{"compound": "trigonal ordered Pb2CdSe2.5Te0.5", "space_group": "#164", "system": "(10-10) surface plane, 11.0-Å-thick slab", "method": "optB88-vdW", "surface energy [J/m²]": 0.52}
{"compound": "tetragonal Ag1 Ga1 Se4 Zn2", "space_group": "#121", "system": "Sn_Ga center, substitution level 1/4", "method": "DFT (r2SCAN)", "cell parameter a [Å]": 5.836, "c [Å]": 11.44, "average bond length at the dopant site (4 nearest neighbors) [Å]": 2.684, "relative change in volume per atom [%]": 2.479}